| Crystal | Space group | Method | Modulus of elasticity in shear [GPa] | Young's modulus E [GPa] |
|---|---|---|---|---|
| Tc₄VTi | P4/mmm | PBEsol | 123 | 322 |
| SrLi₂SiTe₄ | I-42m | r2SCAN+rVV10 | 16 | 40 |